{"formula": "Ti7Pb4", "sg": "#166", "xc": "HSE06 hybrid DFT", "calculated electronic band gap [eV]": 0.00}
{"formula": "Sc2InTe", "sg": "#194", "xc": "sX-LDA", "calculated electronic band gap [eV]": 0.00}
{"formula": "MgPbSn2Te4", "sg": "P2/m", "xc": "PBE0", "calculated electronic band gap [eV]": 0.83}
{"formula": "PbRhF6", "sg": "R-3", "case": "on the lattice of SnRhF6", "xc": "BEEF-vdW", "calculated electronic band gap [eV]": 0.00}
{"formula": "Au3AgIn2", "sg": "P3m1", "xc": "v2-sregTM", "calculated electronic band gap [eV]": 0.00}
{"formula": "In6TeSe2S3", "sg": "#156", "case": "-2% axial strain in the [11-20] direction", "xc": "PBEsol+D3(BJ)", "calculated electronic band gap [eV]": 0.00}
{"formula": "Cr2InC", "sg": "R3m", "xc": "GGA-PBEsol", "calculated electronic band gap [eV]": 0.00}
{"formula": "Pt4AgPdPb2", "sg": "#139", "xc": "HSE06 hybrid DFT", "calculated electronic band gap [eV]": 0.00}
{"formula": "H2CdF4", "sg": "#12", "case": "P = 7.5 GPa", "xc": "TASK", "calculated electronic band gap [eV]": 7.40}
{"formula": "TlH2N", "sg": "#11", "case": "(001)-plane biaxial strain: +1%", "xc": "r2SCAN+rVV10", "remark": "doubtful: a label or description may not fit the structure that was computed", "calculated electronic band gap [eV]": 0.98}
{"formula": "SnPSe", "sg": "#52", "case": "(001)-plane biaxial strain: -1%", "xc": "rev-vdW-DF2", "calculated electronic band gap [eV]": 0.97}
{"formula": "Y2TiLi6", "sg": "#191", "xc": "GGA-PBEsol", "calculated electronic band gap [eV]": 0.00}
{"formula": "MnCr4Al", "sg": "F-43m", "xc": "r2SCAN meta-GGA", "calculated electronic band gap [eV]": 0.00}
{"formula": "LaNb2Al4", "sg": "#139", "xc": "MVS", "calculated electronic band gap [eV]": 0.00}
{"formula": "CuNi4Al5", "sg": "#156", "case": "P = 2 GPa", "xc": "HSE06 hybrid DFT", "calculated electronic band gap [eV]": 0.00}
{"formula": "CdSiN2", "sg": "I-42d", "case": "-1.2% biaxial strain in the (001) plane", "xc": "HSE06 hybrid DFT", "calculated electronic band gap [eV]": 3.11}
{"formula": "CdScPdNi", "sg": "P42/mmc", "xc": "AM05", "calculated electronic band gap [eV]": 0.00}
{"formula": "Ta2RhTe6", "sg": "#12", "xc": "optB86b-vdW", "calculated electronic band gap [eV]": 0.00}
{"formula": "Cu3Mo13", "sg": "#38", "xc": "TM", "calculated electronic band gap [eV]": 0.00}
{"formula": "CsRbBr2I4", "sg": "#166", "xc": "DD-r2SCANH", "calculated electronic band gap [eV]": 3.29}
{"formula": "Sr2ZrTiO6", "sg": "P21/c", "case": "on the lattice of Sr2ZrSnO6", "xc": "r2SCAN+rVV10", "calculated electronic band gap [eV]": 2.90}
{"formula": "Ga3N2As", "sg": "#146", "case": "in the Ga3N2P lattice", "xc": "BLYP", "calculated electronic band gap [eV]": 0.00}
{"formula": "C6HF2N3O6", "sg": "#5", "xc": "r2SCAN+rVV10", "calculated electronic band gap [eV]": 3.01}
{"formula": "Bi2Sb2Te3", "sg": "R-3m", "xc": "DFT-LDA", "calculated electronic band gap [eV]": 0.00}